DFT results

When the reaction [C2H3O2]* + Mo(CO)6 → [C2H3O2]Mo(CO)5* + CO at a full inhibitor layer of acetic acid (bound by AcOH → C2H3O2* + ½ H2; 5.6 per nm²), less one molecule per cell, on bare TiN(100) (1.78 nm² cell) is calculated with optB88-vdW//r2SCAN+rVV10 (remark: not checked against measurements), the energy of the transition state with respect to the separated reactants is 0.36 eV and the surface reaction barrier starting from the adsorbed state is 1.44 eV.
We ran optB88-vdW//r2SCAN+rVV10 on the reaction HfCp(NMe2)3 → C11H22HfN3* + H* (by C-H scission; HfCp(NMe2)3 = (cyclopentadienyl)tris(dimethylamido)hafnium) at a full inhibitor layer of (dimethylamino)dimethyl(octyl)silane (bound by SiMe2(nOct)(NMe2) → SiC12H28N* + ½ H2; 1.9 per nm²), less one molecule per cell, on clean (0001) facet of Ru (supercell area of 1.57 nm²) (remark: not checked against measurements; the reference layer relaxed to a lower form) and found that its energy of the transition state with respect to the separated reactants is -0.28 eV, its surface reaction barrier starting from the adsorbed state is 1.09 eV, its ΔE_TS, inhibited minus uninhibited surface, each at its best site is 1.89 eV and its final-state energy with products adsorbed, relative to reactants at infinite separation is -0.93 eV.
When the reaction CoCp(CO)2 → Co(C5H5)(CO)* + CO (CoCp(CO)2 = dicarbonyl(cyclopentadienyl)cobalt) at a full inhibitor layer of acetic acid (bound by AcOH + OH* → C2H3O2* + H2O; 3.4 per nm²) on amorphous SiO₂ surface bearing 4.1 OH groups per nm² (supercell area of 1.45 nm²) is calculated with HSE06-D3(BJ)//r2SCAN+rVV10 (remark: not checked against measurements; from a constrained structure, not a true saddle; one patch of a glass that a learned potential made; the slab has a lower form), the energy of the transition state with respect to the separated reactants is 1.53 eV, the surface reaction barrier starting from the adsorbed state is 2.19 eV and the ΔE_TS, inhibited minus uninhibited surface, each at its best site is 0.43 eV.
We ran r2SCAN+rVV10 on the reaction HfI4 → HfI3* + I* at a full inhibitor layer of butylphosphonic acid (bound by BuPO3H2 → PC4H10O3* + ½ H2; 5.4 per nm²), less one molecule per cell, on clean (111) facet of Cu (supercell area of 1.48 nm²) (remark: not checked against measurements; a lower path may exist; from a constrained structure, not a true saddle; the inhibitors move aside, over an unknown barrier; the reference layer relaxed to a lower form; the top may be a constrained point on the way into the layer) and found that its energy of the transition state with respect to the separated reactants is 1.69 eV and its ΔE_TS, inhibited minus uninhibited surface, each at its best site is 4.31 eV.
We ran r2SCAN+rVV10 on the reaction HfCl4 → HfCl3* + Cl* at a full inhibitor layer of phenylphosphonic acid (bound by PhPO3H2 + OH* → PC6H5O3* + H* + H2O; 3.3 per nm²), less one molecule per cell, on amorphous HfO₂ surface bearing 6.7 OH groups per nm² (supercell area of 1.19 nm²) (remark: not checked against measurements; one patch of a glass that a learned potential made) and found that its energy of the transition state with respect to the separated reactants is -0.63 eV, its surface reaction barrier starting from the adsorbed state is 0.92 eV and its ΔE_TS, inhibited minus uninhibited surface, each at its best site is 1.64 eV.
We ran r2SCAN+rVV10 on the reaction Mo(MeCp)(CO)2(NO) → Mo(MeCp)(CO)2(NO)* (between the inhibitors; Mo(MeCp)(CO)2(NO) = dicarbonyl(methylcyclopentadienyl)(nitrosyl)molybdenum) at a full inhibitor layer of butanethiol (bound by BuSH → C4H9S* + ½ H2; 6.1 per nm²), less one molecule per cell, on clean (110) facet of W (supercell area of 1.48 nm²) (remark: not checked against measurements; the reference layer relaxed to a lower form; the top may be a constrained point on the way into the layer) and found that its energy of the transition state with respect to the separated reactants is 0.61 eV and its surface reaction barrier starting from the adsorbed state is 1.26 eV.
We ran rev-vdW-DF2//r2SCAN+rVV10 on the reaction O-[C3H9Si]* + Hf(NMe2)4 → O-Hf(NMe2)3* + [C3H9Si]NMe2 (Hf(NMe2)4 = tetrakis(dimethylamido)hafnium) at a full inhibitor layer of (dimethylamino)trimethylsilane (bound by SiMe3(NMe2) + H* → SiC3H9* + C2H7N; 2.8 per nm²), less one molecule per cell, on wurtzite CoO(0001) with 5.7 bridging OH per nm² (a model of cobalt's native oxide) (1.40 nm² cell) (remark: not checked against measurements; this method nearly closes the oxide's gap) and found that its energy of the transition state with respect to the separated reactants is 0.50 eV, its surface reaction barrier starting from the adsorbed state is 0.70 eV, its final-state energy with products adsorbed, relative to reactants at infinite separation is -0.08 eV and its reaction energy from the separated reactants to the separated products is -0.77 eV.
We ran ωB97M-V//r2SCAN+rVV10 on the reaction O-[C8H11O2Si]* + MoO2Cl2 → O-MoOCl2(O[C8H11O2Si])* at a full inhibitor layer of trimethoxy(phenyl)silane (bound by SiPh(OMe)3 + H* → SiC8H11O2* + CH4O; 1.8 per nm²) on amorphous Al₂O₃ surface bearing 7.2 OH groups per nm² (supercell area of 1.11 nm²) (remark: not checked against measurements; a higher saddle may lie on the way; an unconfirmed saddle; one patch of a glass that a learned potential made; the slab has a lower form) and found that its energy of the transition state with respect to the separated reactants is -0.58 eV and its surface reaction barrier starting from the adsorbed state is 0.30 eV.
We ran r2SCAN+rVV10 on the reaction [C4H9O3P]H* + MoO2Cl2 → [C4H9O3P]MoO2Cl* + HCl at a full inhibitor layer of butylphosphonic acid (bound by BuPO3H2 → PC4H10O3* + ½ H2; 4.8 per nm²) on clean (111) facet of Pt (supercell area of 1.67 nm²) (remark: not checked against measurements) and found that its energy of the transition state with respect to the separated reactants is 0.16 eV and its surface reaction barrier starting from the adsorbed state is 0.94 eV.
When the reaction MoF6 → MoF5* + F* at a full inhibitor layer of butylphosphonic acid (bound by BuPO3H2 → PC4H10O3* + ½ H2; 5.9 per nm²) on clean (110) facet of Mo (supercell area of 1.54 nm²) is calculated with r2SCAN+rVV10 (remark: not checked against measurements; a structure isn't fully relaxed; from a constrained structure, not a true saddle; its electronic state is in doubt; the inhibitors move aside, over an unknown barrier), the energy of the transition state with respect to the separated reactants is 3.97 eV and the ΔE_TS, inhibited minus uninhibited surface, each at its best site is 7.35 eV.
We ran rev-vdW-DF2//r2SCAN+rVV10 on the reaction [C2H3O2]* + Ta(NMe2)5 → NMe2* + [C2H3O2]Ta(NMe2)4* (Ta(NMe2)5 = pentakis(dimethylamido)tantalum) at a full inhibitor layer of acetic acid (bound by AcOH → C2H3O2* + ½ H2; 5.2 per nm²) on bare cubic TaN(100), distorted (supercell area of 1.54 nm²) (remark: not checked against measurements; a structure isn't fully relaxed; from a constrained structure, not a true saddle; the ideal slab's distortion is peculiar to this cell) and found that its energy of the transition state with respect to the separated reactants is 3.94 eV.